1. Si, defect pair of a substitutional B dopant and Ni at an interstitial site (B$_{\mathrm{Si}}$–Ni$_{\mathrm{i}}$), in its lowest form at each charge: HSE06 (remark: it may have changed its form) charge transition level ε(0/-1) relative to the VBM at +2% biaxial strain in the (001) plane, most favorable defect orientation 0.420 eV